Calculations on Pd4AgSn(100) surface [C2/m] (12.6 Å thick layer) with r2SCAN+D3(BJ) yield a DOS near EF (about ±0.2 eV) of 0.422 states/eV per atom.
With DFT-PBEsol, we obtain for Au(0001) surface [R-3m] (4.8 Å thick layer) a DOS near EF (about ±0.2 eV) of 0.310 states/eV per atom.
Calculations on PdAg8(100) surface [I4/mmm] (8.6 Å thick layer) with DFT-r2SCAN yield a DOS near EF (about ±0.2 eV) of 0.316 states/eV per atom.
Calculations on LaCoPdP2(110) surface [P4/nmm] (8.2 Å thick layer) with HSE12 yield a DOS near EF (about ±0.2 eV) of 0.370 states/eV per atom.
Calculations on TaCo8 [I4/mmm] with HSEsol yield a DOS near EF (about ±0.2 eV) of 0.402 states/eV per atom, a DOS spin polarization near EF of -2.66 % and a largest local spin magnetic moment μ_spin of 1.926 μB.
With HISS, we obtain for the (001) surface of MnCoPt2Ni2 [P2/m] (12.7 Å film) a DOS near EF (about ±0.2 eV) of 0.176 states/eV per atom, a DOS spin polarization near EF of 3.78 % and a largest local spin magnetic moment μ_spin of 4.109 μB.
With DFT-PBEsol, we obtain for Y2TeS [P63/mmc] a DOS near EF (about ±0.2 eV) of 0.261 states/eV per atom, a polycrystalline shear modulus in the Voigt-Reuss-Hill approximation of 47.68 GPa, a Hill-averaged Young's modulus of 120.3 GPa, a c11 of 125.8 GPa, a c12 of 53.05 GPa and a c13 of 65.86 GPa.
Calculations on FeCoPt(11-20) surface [P-6m2] (4.1 Å thick layer) with AM05 yield a DOS near EF (about ±0.2 eV) of 0.966 states/eV per atom, a DOS spin polarization near EF of -68.30 % and a largest local spin magnetic moment μ_spin of 3.055 μB.
Calculations on a thin (10-10)-oriented layer of CoAuSn4 (thickness ≈ 8 Å, indexed as {211} in the underlying cubic cell, In substituted for the outermost Sn) with DFT-HSE06 (remark: doubtful: a label or description may not fit the structure that was computed) yield a DOS near EF (about ±0.2 eV) of 0.458 states/eV per atom.
With DFT-HSE06, we obtain for the (101) surface of LuPb2 [I4/mmm] (3.6 Å film) a DOS near EF (about ±0.2 eV) of 0.486 states/eV per atom.
With HSE12, we obtain for V2Pt(110) surface [I4/mmm] (9.3 Å thick layer) a DOS near EF (about ±0.2 eV) of 0.675 states/eV per atom.
Calculations on Ba6IrPt(10-10) surface [R-3] (11.0 Å thick layer) with DFT-r2SCAN yield a DOS near EF (about ±0.2 eV) of 0.797 states/eV per atom.
With DFT-PBEsol, we obtain for MnFe4(001) surface [Fmmm] (9.9 Å thick layer) a DOS near EF (about ±0.2 eV) of 1.140 states/eV per atom, a DOS spin polarization near EF of 19.13 % and a largest local spin magnetic moment μ_spin of 2.429 μB.
With DFT-r2SCAN, we obtain for AuCu5(10-10) surface [P-62m] (3.9 Å thick layer) (remark: doubtful) a DOS near EF (about ±0.2 eV) of 0.327 states/eV per atom.
With r2SCAN+rVV10, we obtain for the (10-11) surface of Ta7V6 [R-3m] (8.6 Å film) a DOS near EF (about ±0.2 eV) of 1.164 states/eV per atom.
With DFT-PBEsol, we obtain for CoPt2(001) surface [Cmcm] (5.7 Å thick layer) a DOS near EF (about ±0.2 eV) of 1.374 states/eV per atom, a DOS spin polarization near EF of -44.69 % and a largest local spin magnetic moment μ_spin of 2.076 μB.
Calculations on a thin (010)-oriented layer of SrCaGa2 (≈8-Å-thick layer, indices in the ordered crystal's lattice basis) with DFT-r2SCAN yield a DOS near EF (about ±0.2 eV) of 0.575 states/eV per atom.
Calculations on SrRuRhP2(100) surface [I-4m2] (3.9 Å thick layer) with DFT-PBEsol (remark: doubtful) yield a DOS near EF (about ±0.2 eV) of 0.675 states/eV per atom.
Calculations on Nb5Mo4Ru(110) surface [P4/mmm] (4.5 Å thick layer) with DFT-PBEsol (remark: doubtful) yield a DOS near EF (about ±0.2 eV) of 1.420 states/eV per atom.
Calculations on Mg4YPt5 [P4/mmm] with r2SCAN+SOC yield a DOS near EF (about ±0.2 eV) of 0.259 states/eV per atom.
With DFT-PBEsol, we obtain for In5As2Sb3(11-20) surface [R-3m] (8.2 Å thick layer) (remark: doubtful) a DOS near EF (about ±0.2 eV) of 0.431 states/eV per atom.
With DFT-PBEsol, we obtain for Ti3RuPd4 [P4/mmm] a DOS near EF (about ±0.2 eV) of 0.560 states/eV per atom.
With DFT-r2SCAN, we obtain for Nb6Ru7(10-11) surface [R-3m] (8.7 Å thick layer) a DOS near EF (about ±0.2 eV) of 0.901 states/eV per atom.
Calculations on the (100) surface of Ag4Cu3 [I4mm] (5.6 Å film) with DFT-HSE06 (remark: doubtful: the cells may differ in a second way, such as a distortion that only some of them made, so their differences needn't come from the stated change) yield a DOS near EF (about ±0.2 eV) of 0.252 states/eV per atom.
Calculations on Rh4NiZn(100) surface [C2/m] (13.0 Å thick layer) with DFT-HSE06 yield a DOS near EF (about ±0.2 eV) of 0.760 states/eV per atom.
With DFT-HSE06, we obtain for Ti3CoS6(11-20) surface [R-3] (5.7 Å thick layer) a DOS near EF (about ±0.2 eV) of 0.275 states/eV per atom.
With DFT-r2SCAN, we obtain for La2Ni3(110) surface [Cmce] (8.8 Å thick layer) a DOS near EF (about ±0.2 eV) of 0.938 states/eV per atom.
With DFT-r2SCAN, we obtain for the (10-11) surface of Pd2Te3 [R-3c] (5.8 Å film) a DOS near EF (about ±0.2 eV) of 0.622 states/eV per atom.
Calculations on Ir4Co(0001) surface [R-3m] (10.8 Å thick layer) with DFT-r2SCAN yield a DOS near EF (about ±0.2 eV) of 1.136 states/eV per atom, a DOS spin polarization near EF of -14.72 % and a largest local spin magnetic moment μ_spin of 1.921 μB.
Calculations on BaHfAu2Ga2 [P-6m2] with DFT-r2SCAN yield a DOS near EF (about ±0.2 eV) of 0.449 states/eV per atom.
With DFT-r2SCAN, we obtain for a thin (100)-oriented layer of WCo3 (~8 Å slab cut parallel to {0001} of the hexagonal parent structure, with Ir occupying the outermost Co sites) a DOS near EF (about ±0.2 eV) of 0.757 states/eV per atom, a DOS spin polarization near EF of -27.43 % and a largest local spin magnetic moment μ_spin of 1.389 μB.
Calculations on Ti2WRu(110) surface [P4/mmm] (10.9 Å thick layer) with r2SCAN+SOC yield a DOS near EF (about ±0.2 eV) of 1.079 states/eV per atom.